When Nb3 Ni1 O8 in Cm (at the lattice parameters of V3NiO8) is calculated with DFT-HSE06 (remark: doubtful: a control may not isolate what it is meant to, or may not be quite as described), the largest local magnetic moment (spin contribution) is 1.547 μB.
We ran PBEsol+SOC on NaHoO2 in R-3m and found that its largest local magnetic moment (spin contribution) is 3.719 μB and its maximum magnitude of the site-projected orbital moment is 3.137 μB.
We ran HSE12s on Cl6 Cs1 Fe1 Mn1 in P312 (remark: not the ground state) and found that its largest local magnetic moment (spin contribution) is 4.659 μB.
When Mn1 S2 in P63mc (biaxially strained by -2.4% in the (0001) plane) is calculated with DFT-HSE06, the largest local magnetic moment (spin contribution) is 3.299 μB. In experiments on unstrained Mn1 S2 (Pa-3), the ordered moment is 5 μB (for Mn, 4.2 K).